DFT results

the reaction C2H5* → CH3CH* + H* on Ru(10-11) by RPBE//rev-vdW-DF2 (remark: not checked against measurements) → reaction energy at infinite separation of the adsorbed species -0.50 eV
amorphous phase of InGaZnO4 (270 K/ps quench), hydroxyl's O at interstitial H (charge +1) by LAK with a full core hole on r²SCAN geometries (remark: such values missed their lab check; a learned potential made the glass; some sites include a lasting rearrangement of the glass) → intensity-weighted mean energy of the O K-edge absorption from 528 to 548 eV, averaged over the 3 sites bonded to 1 indium and 1 gallium atoms, with 1 eV broadening and calibration to the measured peak of ZnO 539.48 eV, O K-edge XAS centroid (528–548 eV, 1 eV broadening, calibrated to the measured ZnO peak, averaged over the 3 O sites bonded to 1 In, 1 Ga and 1 Zn) 539.51 eV, O K-edge XAS onset shift vs. the same atom without the defect (mean of 16 sites) 2.02 eV, edge-onset shift ΔE in the O K-edge absorption spectrum versus the same atom in the defect-free host, lowest of 16 sites 1.51 eV, shift in the O K-edge onset energy relative to the same atom in the defect-free structure, highest value among 16 sites 2.69 eV, 1σ scatter of the energy shift of the O K-edge XAS onset over 16 sites 0.36 eV
elementary step H2* → 2H* on Mo(110) in the presence of 7.1 CO* per nm², lateral cell area: 1.12 nm² by rev-vdW-DF2 (remark: not checked against measurements) → reaction energy at infinite separation of the adsorbed species -0.85 eV
atomic N adsorbed on Si(111), with one CH3 on each top Si atom, surface concentration 0.87E14 cm-2 by r²SCAN+rVV10 (remark: not checked against measurements; a bond of the surface opens) → E_slab+ads − E_slab − E_ads,free -3.81 eV, E(adsorbate/surface) − E(surface) − ½E(N2) 0.98 eV
first activated complex in the rupture of the Si–N linkage of Si(NHSiH3)(NH2)2-NH2 (cluster representing silicon nitride) by H2O with the participation of H3PO4 in the aqueous phase, 3 further explicit waters, etchant at 1 mol/L, associative path; at this point: Si-O forms by B3LYP-D4/C-PCM → Si–N distance to the leaving group 1.738 Å, imaginary frequency (absolute value) 118 cm-1, length of the forming Si–O bond 2.376 Å, angle θ between the incipient bond and the bond to the leaving group (LG) 83 °
In-Ga-Zn oxide (amorphous, 2:1:1 metal atomic ratio), O atom (bonded to 1 In, 1 Ga and 1 Zn; 3.33 Å from the defect) at an O vacancy (charge 0; the missing O was bonded to 2 In and 1 Ga; nearest metals In at 1.6 Å, In at 1.8 Å, In at 2.7 Å, Ga at 2.8 Å and Ga at 3.4 Å) by r2SCAN (remark: not checked against measurements; a learned potential made the glass; with the core hole its sign may differ) → initial-state oxygen 1s core-electron binding energy minus its mean value in the film without defects -0.13 eV, initial-state chemical shift of the O 1s XPS binding energy from the same atom's defect-free value -0.02 eV
a-HfO2 (6.7 OH/nm²), reaction O-H* + Ru(EtCp)(dmpd) → O-Ru(dmpd)* + EtCpH (Ru(EtCp)(dmpd) = (2,4-dimethylpentadienyl)(ethylcyclopentadienyl)ruthenium), slab cell with a surface area of 1.19 nm² by r²SCAN+rVV10 (remark: not checked against measurements; one patch of a glass that a learned potential made) → reaction energy from the separated reactants to the adsorbed products -0.12 eV, net reaction energy with reactants and products at infinite separation 0.69 eV, energy cost of desorbing the volatile by-product 0.80 eV
amorphous SiO2 with 4.1 OH per nm², reaction O-[C5H13O2Si]* + HfCp2Me2 → O-Hf(C5H5)2Me* + [C5H13O2Si]Me (HfCp2Me2 = bis(cyclopentadienyl)dimethylhafnium) at a full inhibitor layer of trimethoxy(propyl)silane (bound by Si(nPr)(OMe)3 + H* → SiC5H13O2* + CH4O; 2.8 per nm²), 1.45 nm² cell by HSE06-D3(BJ)//r²SCAN+rVV10 (remark: not checked against measurements; from a constrained structure, not a true saddle; one patch of a glass that a learned potential made; the slab has a lower form) → energy of the transition state with respect to the separated reactants 2.81 eV, barrier height measured from the adsorbed state 3.45 eV
gaseous AlH3(C2H4) by PBE0-D3(BJ) → μ 2.86 D, HOMO level -7.92 eV, calculated ΔE_HOMO-LUMO 6.55 eV, zero point energy 192.1 kJ mol⁻¹, S⦵(298 K) 307 J/(mol K), calculated harmonic wavenumber of the strongest IR absorption band 719 cm-1
SiH on Rh(211), lateral cell area: 1.07 nm² by r²SCAN+rVV10//rev-vdW-DF2 (remark: the slab's lower magnetic state isn't used) → average formation energy per adsorbate at a coverage of 15.0 nm⁻², relative to gas-phase SiH4 and H2 -1.56 eV
attack of water on silicon (modeled by the SiH(SiH3)2-H cluster), aided by HF(aq), with rupture of the Si–H bond, plus 3 explicit H2O, etchant conc. 1 M, proceeding associatively by ωB97M-V/SMD//B3LYP-D4 (remark: this method missed its lab check) → gas-phase electronic term ΔE‡_gas of the Gibbs energy of activation at 25 °C 198.3 kJ mol⁻¹, continuum solvation contribution to the Gibbs energy of activation at 25 °C -113.3 kJ mol⁻¹, contribution of the zero-point energy change to the free energy of activation at 25 °C -1.4 kJ mol⁻¹, thermal enthalpy contribution to the Gibbs free energy of activation at 25 °C 0.1 kJ mol⁻¹, entropic contribution (−TΔS‡) to the Gibbs free energy of activation at 25 °C 50.6 kJ mol⁻¹
CH3O* on Si-terminated tetragonal MoSi2(112), lateral cell area: 1.24 nm² by rev-vdW-DF2 → work function Φ at 0.8 nm⁻² 4.44 eV, layer-averaged Bader charge of the adsorbates at a surface density of 0.8 nm⁻² -0.81 e, work function Φ at 2.4 nm⁻² 4.31 eV, layer-averaged Bader charge of the adsorbates at a surface density of 2.4 nm⁻² -0.81 e, work function Φ at 4.8 nm⁻² 4.20 eV, layer-averaged Bader charge of the adsorbates at a surface density of 4.8 nm⁻² -0.81 e
In3Te4 (R-3m, rhombohedral) by r2SCAN (remark: without dispersion, so weakly bound layers or chains may lie too far apart) → hexagonal lattice constant a 4.300 Å, cell dimension c referred to hexagonal axes 42.171 Å
NaCl-type Al0.83Sc0.17N with Y substituting 4.17% of the cations, zero pressure, one Al38Sc8Y2N48 SQS by LDA (remark: the same calculation in r2SCAN+rVV10 missed its lab check) → energy relative to the wurtzite phase 138.3 meV per formula unit
gaseous Rh(allyl)(CO)2⁺, doublet, cation of: (allyl)dicarbonylrhodium by ωB97X-D3(BJ) → zero-point energy correction 2.400 eV
Na–Kr pair (neutral atoms, isolated), lowest-energy state found, classical scattering from the repulsive branch, as a function of c.m. collision energy by scalar-relativistic ωB97M-V (remark: not checked against measurements) → transport cross section at 100 eV 3.34 Å², transport cross section at 300 eV 1.85 Å², transport cross section at 1000 eV 0.906 Å², transport cross section at 3000 eV 0.408 Å²
In-Ga-Zn oxide (amorphous, 5:1:6 metal atomic ratio), Zn atom (bonded to 4 O; 3.70 Å from the defect) at an O vacancy (charge 0; the missing O was bonded to 2 In and 2 Zn; nearest metals In at 1.4 Å, Zn at 2.2 Å, Zn at 2.6 Å, Zn at 2.6 Å and In at 2.7 Å) by HSE06 on r²SCAN geometries (remark: such values missed their lab check; a learned potential made the glass) → C_Q(⁶⁷Zn) 15.3 MHz
SiH3I adsorbed on Ni-terminated δ-Ni2Si(100) (axes b < a < c) by RPBE//rev-vdW-DF2 (remark: the same calculation in rev-vdW-DF2 missed its lab check on binding energies) → ΔG_ads (harmonic approximation, 200 °C, 10 Pa) -0.15 eV, ΔG_ads (harmonic approximation, 300 °C, 10 Pa) 0.11 eV, ΔG_ads (harmonic approximation, 400 °C, 10 Pa) 0.37 eV
reaction Ir(CH2CHCHCH2)(Cp)* + O* → Ir(cyclo[CCHCHCHCH])(CH2CHCHCH2)* + OH* on Ir(111) by harmonic transition-state theory on RPBE//rev-vdW-DF2 (remark: a lower path, on which other bonds change too, may exist) → log10(k_f/s⁻¹) at 200 °C, per site at unit coverages 6.6, log10(k_f/s⁻¹) at 300 °C, per site at unit coverages 7.9, log10(k_f/s⁻¹) at 400 °C, per site at unit coverages 8.7, log10 k_b (s⁻¹ per site, unit coverages) at 300 °C -4.7
initially bare Cu(110), after adsorbing 11.2 Cl per nm², removal of one surface atom as CuCl(g), 0.72 nm² cell by RPBE//r²SCAN+rVV10 (remark: not checked against measurements; a rebuilt layer, which a real surface needn't reach; an upper bound) → ΔE_removal at the most favorable site found, with any ligands drawn from the surface 1.55 eV